Calculated properties

transition-state theory with Eckart tunneling on r²SCAN-D4//ωB97X-D3(BJ) run on the gas-phase ligand exchange TiI4 + Al(N(CH3)2)3 → Ti(N(CH3)2)I3 + Al(N(CH3)2)2I (remark: not checked against measurements; part of the path wasn't followed, so the barrier may be higher; overstated, as the saddle lies below the reactants) finished: common logarithm of the high-pressure limiting rate coefficient in cm³ molecule⁻¹ s⁻¹ at 100 °C = -14.4, common logarithm of the high-pressure limiting rate coefficient in cm³ molecule⁻¹ s⁻¹ at 200 °C = -14.6, common logarithm of the high-pressure limiting rate coefficient in cm³ molecule⁻¹ s⁻¹ at 300 °C = -14.8, common logarithm of the high-pressure limiting rate coefficient in cm³ molecule⁻¹ s⁻¹ at 400 °C = -14.9
r²SCAN + Boltzmann transport with a constant mean free path run on Mg₂Ir₅GeB₂ (P4/mbm), r2SCAN structure (remark: not checked against measurements) finished: relative resistivity change in a transverse magnetic field (orbital effect, averaged over three axes, B times mean free path of 100 T nm) = 3.7 %, relative resistivity change in a transverse magnetic field (orbital effect, averaged over three axes, B times mean free path of 1000 T nm) = 85 %, orbital magnetoresistance with field parallel to current (average of three axes, B times mean free path = 100 T nm) = 2.5 %, orbital magnetoresistance with field parallel to current (average of three axes, B times mean free path = 1000 T nm) = 46 %
DD-PBE0 on HSE06 geometries run on 4H-SiC, vacancy-As pair (V(Si)–As(Si)), 4H polytype, charge -1, spin 1, on the quasi-cubic site of Si and the quasi-cubic site of Si, about C1 symmetry, nucleus: C with 3 Si at 1.80 to 1.81 Å, 3.34 Å from the atom with the most spin finished: isotropic ¹³C hyperfine coupling constant = 40.0 MHz, dipolar part of the ¹³C hyperfine interaction, (A∥ − A_iso)/2 = 10.5 MHz, N↑ − N↓ in the atom's Voronoi cell = 0.240 electrons
HSE06-D3(BJ)//r²SCAN+rVV10 run on 2×1 reconstruction of the clean Si(001) surface, reaction Sb (adatom) + Si (top layer) → Sb (top layer) + Si (adatom) (incorporation of an adatom), 2.36 nm² cell (remark: not checked against measurements) finished: ΔE of incorporation (negative = energetically favorable) = -0.34 eV
r2SCAN meta-GGA run on amorphous InGaZnO₄ (a-InGaZnO₄), Ga atom (bonded to 4 O; 3.86 Å from the defect) at an O vacancy holding two H (charge +2; as one H on metal and a hydroxyl; the missing O was bonded to 3 In and 1 Zn; nearest metals In at 1.8 Å, Zn at 2.0 Å, In at 2.4 Å, In at 2.6 Å and Ga at 3.5 Å) (remark: such values missed their lab check; a learned potential made the glass; includes a lasting rearrangement of the glass) finished: nuclear quadrupole coupling constant C_Q of ⁷¹Ga = 9.9 MHz, η (EFG) = 0.84
r2SCAN meta-GGA run on interstitial Ru solute atom in hydrogenated amorphous silicon carbonitride SiCN:H (21% H), charge 0, mean over cells (remark: the glass is a bond-switching model; the guest binds to a flaw of the glass in some cells) finished: Ru Bader charge, initial configuration of migration = -0.24 e, total magnetization at the starting point of the migration path = 0 μB, nearest-neighbour distance of Ru in the initial state of migration = 1.77 Å, E_strain of the glass (initial state of migration) = -0.94 eV
PBE0-D3(BJ) on r²SCAN+rVV10 geometries run on non-crystalline ZrO₂, one Ar atom (remark: not checked against measurements; a learned potential made the glass) finished: solution energy E_sol at the lowest-energy site (gas-phase reference, negative = bound, median over 5 simulation cells) = 1.25 eV
rev-vdW-DF2//r²SCAN+rVV10 run on Ru(0001) with a terrace F coverage of 4.0 nm⁻², etch step *RuF4 + *F → RuF5(g) (the Ru is an adatom, and takes F from the terrace), 1.01 nm² cell (remark: not checked against measurements; the open-shell product is less sure) finished: energy to desorb the gaseous product = 4.23 eV, product desorption energy from the most stable adsorption geometry found = 4.30 eV
PBEsol on HSE06 geometries run on amorphous In₃GaZn₂O₈ capped with amorphous HfO₂, model's only Zn atom bonded to three O in the amorphous In3GaZn2O8 in a stack (remark: atoms' shifts narrowly missed their lab check; one small model of the interface) finished: Zn 2p initial-state CLS with respect to the average line position in the a-In₃GaZn₂O₈ interior = 0.89 eV
r²SCAN+rVV10//rev-vdW-DF2 run on reaction Rh(C2H4)2(Cp)* + H* → Rh(C2H4)2* + CpH* on Rh(111) (remark: the same calculation in rev-vdW-DF2 missed its lab check; only an estimate, as no saddle converged; the slab's lower magnetic state isn't used) finished: barrier height from the separately adsorbed reactants = 1.00 eV
HSE06-D3//r²SCAN+rVV10 run on Br₂/hydroxylated m-HfO₂(1̄11), OH density 2.3 nm⁻² terminal and 2.3 nm⁻² bridging, coverage 0.76 per nm², intact (remark: not checked against measurements) finished: adsorption energy (negative if bound) = -0.92 eV
r²SCAN+rVV10 run on initially bare MgO(100), after replacing 0.7 O per nm² by 2 Br each, 1.41 nm² cell finished: VBM of the upper half of the slab vs. vacuum = -5.78 eV, LUMO energy of the top half of the slab with respect to the vacuum level = -1.92 eV
r²SCAN+rVV10 run on non-crystalline Si₃N₄ with surface concentrations [NH₂] = 4.3 nm⁻² and [NH] = 4.3 nm⁻², etch step (*N)2(*NH)SiF + HF(g) + H2O(g) → (*N)(*NH)SiF2 + *NH + H2O(g) (HF breaking the Si-N back bond (to *N), with H2O as the proton's relay), at the Si that starts bonded to F at 1.61, N at 1.70, N at 1.78 and N at 1.82 Å, whose 1.78 Å bond breaks, 1.16 nm² cell (remark: one patch of a glass that a learned potential made; one site of one small amorphous model; the surface is metastable, as it has a lower form) finished: computed initial thin-slab band gap including surface states = 3.86 eV
optB88-vdW//rev-vdW-DF2 run on SiO adsorbed on the Mo(110) surface (remark: the same calculation in rev-vdW-DF2 missed its lab check on binding energies) finished: adsorption free energy in the harmonic approximation at 200 °C and 10 Pa = -2.04 eV, adsorption free energy in the harmonic approximation at 300 °C and 10 Pa = -1.79 eV, adsorption free energy in the harmonic approximation at 400 °C and 10 Pa = -1.54 eV
r2SCAN meta-GGA run on amorphous indium gallium oxide with an atomic In:Ga ratio of 1:1, O atom (bonded to 2 In and 1 Ga; 3.03 Å from the defect) at interstitial H (charge -1; as H on metal; nearest metals Ga at 1.7 Å, In at 2.0 Å, Ga at 2.7 Å, In at 3.3 Å and In at 3.3 Å) (remark: such values missed their lab check; a learned potential made the glass; usually not the lowest form at this charge) finished: C_Q(¹⁷O) = 5.57 MHz, η (EFG) = 0.31
r2SCAN meta-GGA run on MoSi₂ (I4/mmm), C11b structure, under a constant hydrostatic pressure of 4 GPa, in shear on (110) along [1-11], other stresses relaxed, stress and strain counted from the hydrostatic state finished: strain enthalpy at 21% shear strain = 317.8 meV per atom, strain enthalpy at 24.5% shear strain = 409.7 meV per atom, strain enthalpy at 28% shear strain = 502.4 meV per atom, strain enthalpy at 31.5% shear strain = 590.7 meV per atom
PBE0-D3(BJ)//ωB97X-D3(BJ) run on gaseous SiH3(OAc), name: (acetato)silane (remark: not checked against measurements; the ion is at best metastable) finished: electron affinity (adiabatic) = -0.45 eV, vertical detachment energy of the anion = 1.47 eV
HSE06 on r²SCAN+rVV10 geometries run on monoclinic Hf₀.₅Zr₀.₅O₂, space group P21/c, doped with gadolinium (6.25% of cation sites) and containing 1.56% compensating oxygen vacancies, clamped to the polar phase's (001) plane at 0% biaxial strain, in its own lowest orientation, one quasi-random Hf15Zr15Gd2O63 cell (remark: not checked against measurements; 4f levels left out) finished: computed band gap (counting any defect levels) = 5.36 eV
r²SCAN+rVV10 run on 4H polytype of BiScO₃, stress-free, space group P31c (remark: not checked against measurements; the 4H hexagonal cell's phonons weren't tested) finished: average distance from Bi to its bonded neighbors = 2.279 Å, effective coordination number (ECN) of bismuth = 4.3, average distance from Sc to its bonded neighbors = 2.090 Å, effective coordination number (ECN) of scandium = 5.6
ωB97M-V//PBE0-D3(BJ) run on gas-phase reaction Si(CH3)3(OCH(CH2N(CH3)2)(CH3)) → CH3CHCHN(CH3)CH3 + Si(CH3)3(OH) (remark: not checked against measurements) finished: enthalpy of reaction at 298 K = 41.0 kJ/mol
HSE06 hybrid DFT run on bixbyite In2O3 (Ia-3), Mg on In's site next to a vacancy of O, charge +2, spin 1/2, on the In site with 6 O at a mean 2.19 Å, about C1 symmetry, nucleus: O with 1 Mg at 2.03 Å and 3 In at 2.19 to 2.36 Å, 2.44 Å from the atom with the most spin finished: smallest-magnitude principal value of the ¹⁷O hyperfine tensor = 3.74 MHz, intermediate-magnitude principal value of the ¹⁷O hyperfine tensor = 4.56 MHz, ¹⁷O A-tensor eigenvalue of largest magnitude = -141 MHz, core-polarization contribution to the ¹⁷O isotropic hyperfine coupling constant = 42.2 MHz
DFT-LDA run on baddeleyite-type TiO2, stress-free (remark: not checked against measurements; the baddeleyite-type cell is probably only metastable; these methods wrongly put other TiO2 phases below rutile; the baddeleyite-type cell's phonons weren't tested) finished: E − E_rutile = -42.7 meV per formula unit
r²SCAN ΔSCF on HSE06 geometries run on Hf₀.₅Zr₀.₅O₂/SiO₂ gate stack on Si(001), mean line of the regular O atoms inside the amorphous Hf0.5Zr0.5O2 in a stack (remark: one small model of the interface; includes this model's interface dipole) finished: Si-VBM-referenced O 1s binding energy E_b with single-line calibration to experiment = 530.77 eV
B2GP-PLYP-D3(BJ)//ωB97X-D3(BJ) run on reaction TeCl(NH₂)(g) + e⁻ → TeCl⁺(g) + NH₂⁻(g) + e⁻ (remark: not checked against measurements) finished: reaction threshold energy from thermochemistry at 0 K = 10.48 eV